Crystal & Symmetry & System & Functional & Result \\
\hline
monoclinic HfO2 & P21/c & Zr on Hf's site next to Zr on Hf's site, charge -1, spin 1/2, about C1 symmetry & r²SCAN on HSE06 geometries & combined contribution of all hafnium atoms to the net spin magnetisation 0.16 electrons; combined contribution of all oxygen atoms to the net spin magnetisation 0.32 electrons; combined contribution of all zirconium atoms to the net spin magnetisation 0.53 electrons \\
ordered Hf$_{0.5}$Zr$_{0.5}$O$_2$ & Pc & W$_{\mathrm{Hf}}$-O$_{\mathrm{i}}$ associate, polar orthorhombic phase, Hf and Zr on alternating (001) planes, -2 charge state, spin S = 1, ≈C1 symmetry & r²SCAN on HSE06 geometries & combined contribution of all hafnium atoms to the net spin magnetisation 0.03 electrons; combined contribution of all oxygen atoms to the net spin magnetisation 0.42 electrons; combined contribution of all tungsten atoms to the net spin magnetisation 1.49 electrons; combined contribution of all zirconium atoms to the net spin magnetisation 0.06 electrons \\